{"formula": "TaGeSi", "sg": "I4mm", "xc": "MACE-MPA-0 (machine-learned potential)", "formation energy [eV per atom]": -0.28}
{"formula": "Mg₂Zn₅O₇", "sg": "R3m", "xc": "PET-MAD-S 1.6 (machine-learned potential)", "lowest ω_opt(Γ) (< 0 if imaginary) [cm⁻¹]": 46.60, "mean κ_lat (T = 300 K) [W/(m K)]": 32.37, "κ_lat ⊥ c at 300 K [W/(m K)]": 36.11, "κL,c(300 K) [W/(m K)]": 24.91, "mean phonon thermal conductivity κph at 300 K, excluding phonon-isotope scattering [W/(m K)]": 35.33}